Formula; Symmetry; System; Theory; Remark; Result
NbPt6Ni2; C2/m; (100) surface, 11.0 Å film; WC; -; vacuum work function 4.94 eV
La2Ni; C2/m; (110) surface, 7.0 Å film; PBEsol; doubtful: the cells may differ in a second way, such as a distortion that only some of them made, so their differences needn't come from the stated change; "⟨d_NN⟩ 2.595 Å; extent of the slab's atomic coordinates along the surface normal 5.424 Å; minimum nearest-neighbour distance 2.441 Å"
Ru2CuAl3; P4/nmm; neutral vacant aluminum site (VAl) (8-fold site), relative to the pure elements, supercell of 24 atoms; r2SCAN+SOC; doubtful: it includes the strain energy of another functional's geometry; E_form 2.41 eV
Pt3Pd13; Amm2; -; HSE06; -; density of states N(E) averaged over approximately E_F ± 0.4 eV 1.232 states/eV per atom
MgCd3Se4; P-43m; -; HSE06; -; "Hill shear modulus 16.76 GPa; E_VRH 45.26 GPa; stiffness matrix element C11 63.36 GPa; stiffness matrix element C12 43.95 GPa; stiffness matrix element C44 24.17 GPa; isotropic Poisson ratio (VRH) 0.350"
YNiSn; P31m; indium replacing tin (InSn), 1 out of 9; PBEsol; -; substitution energy 0.55 eV
TiAlBr2Cl4; P-1; -; PBEsol; doubtful: the cells may differ in a second way, such as a distortion that only some of them made, so their differences needn't come from the stated change; ΔE_mix vs. R-3 TiAlBr6 and R-3 TiAlCl6 9.608 meV per atom
RbCu2I3; Pnma; cesium replacing rubidium (CsRb), 1 out of 8; vdW-DF2; doubtful: it includes the strain energy of another functional's geometry; substitution energy -0.22 eV
Nb4CrN5(110) surface; I4/m; 9.7 Å thick film; r²SCAN; -; "density of states N(E) averaged over approximately E_F ± 0.2 eV 0.399 states/eV per atom; spin polarization ratio near the Fermi energy 4.31 %; maximum local spin moment 2.514 μB"
CoAl3; P-3m1; neutral vacant aluminum site (VAl) (12-fold site), supercell size: 36 atoms, chemical potential limit: Al-rich; r2SCAN+rVV10; -; E_form 0.83 eV
Cr2Pd2C; R-3m; -; PBEsol; without LO-TO splitting; highest Γ-point phonon frequency 728 cm-1
Ti6Al2PN; C2/m; -; SevenNet-0 (machine-learned potential); -; θ_D from elastic constants 414.9 K
rocksalt ScSe; -; lithium replacing scandium (LiSc), 1 out of 16; r2SCAN+rVV10; -; density of states N(E) averaged over approximately E_F ± 0.4 eV 0.554 states/eV per atom
Ca2AlF8(100) surface; C2/m; 8.8 Å thick film; HISS; -; calculated band gap E_g 0.00 eV
Cu2GeSe3(010) surface; Cmc21; 10.1 Å thick film; PBEsol+D3(BJ); -; electron affinity χ 4.44 eV
Ti5Se4; I4/m; (110) surface, 6.8 Å film; r2SCAN+SOC; -; density of states N(E) averaged over approximately E_F ± 0.2 eV 0.521 states/eV per atom